With DFT (r2SCAN), we obtain for Cs2K2MgIn2As4 [Pccm] an atomic volume of 34 Å^3/atom.
With DFT (r2SCAN), we obtain for tetragonal Fe₄CoAs₄ [I4/m, tetragonal] an E_f of 0.0 eV/atom.
With hybrid DFT (HSE06), we obtain for CsNbHg6P13 [P-3] a calculated energy band gap of 0.6 eV.
Calculations on low-temperature monoclinic BaBiO₃ [P2₁/c, monoclinic] with r2SCAN+U yield a ρ of 7.90 g cm⁻³ and an energy relative to the most stable decomposition products of -21 meV per atom. Experimentally, BaBiO3 (orthorhombic) has a density of 7.88 g/cm³.